Simulation summary

Task: estimate the PBEsol result for Li substituting for Au (16-fold site) in Au6Cu7 (R-3m) (1 in 24).
Answer: electronic DOS in a window of about ±0.4 eV centered on the Fermi energy 0.309 states/eV per atom

Task: estimate the r2SCAN result for a neutral Pt-site vacancy (V_{Pt}) (site 2 of 7) in monoclinic Pt7PdGe2Si6 (#6) (relative to the pure elements, supercell of 32 atoms).
Answer: E_f 2.33 eV

Q: What does PBEsol give for Y-site Lu (Lu_{Y}) (site 2 of 2) in rhombohedral Gd3YO6 (#148) (sublattice concentration 1/4)?
A: The net spin magnetization integrated over the cell is 84 Bohr magnetons and the maximum local spin moment is 6.846 Bohr magnetons.

Q: What does PBEsol give for a neutral Cu-site vacancy (V_{Cu}) (10-fold site) in trigonal MgCuAs (#156) (supercell of 54 atoms) (remark: doubtful: the average over energy may be far from the value at the Fermi level itself, and can even change the other way)?
A: The electronic DOS in a window of about ±0.4 eV centered on the Fermi energy is 0.094 states/eV per atom.

Task: estimate the PBEsol result for a neutral Nb vacancy (site 2 of 4) in Nb3As2P (Imm2) (36-atom cell).
Answer: electronic DOS in a window of about ±0.4 eV centered on the Fermi energy 0.479 states/eV per atom

Task: estimate the r2SCAN result for tetragonal Hf2NbAg(110) surface (#123) (4.8 Å thin film).
Answer: electronic DOS in a window of about ±0.2 eV centered on the Fermi energy 1.343 states/eV per atom

Q: What does vdW-DF-cx give for Rh-site Pb (Pb_{Rh}) in Cr3Si-type Nb3Rh (sublattice concentration 1/8)?
A: The electronic DOS in a window of about ±0.4 eV centered on the Fermi energy is 0.976 states/eV per atom.

Task: estimate the r2SCAN result for monoclinic Cd3ZnSe2Te2 (#6).
Answer: lattice parameter along the a axis 7.241 Å, unit-cell edge length b 4.403 Å and c-axis lattice parameter 7.596 Å